Simulation summary

r2SCAN+rVV10 run on a free-standing (100) film of 8 cation layers cut from β (C2/m) Ga2O3, indexed on a 12.2 × 3.0 × 5.8 Å cell, bare (remark: not checked against measurements) finished: surface stress along the cell's 3.04 Å edge (positive if tensile) = 3.30 N/m, surface stress perpendicular to the cell's 3.04 Å edge (positive if tensile) = 1.49 N/m, magnitude of the shear surface stress along the cell's 3.04 Å edge = 0.00 N/m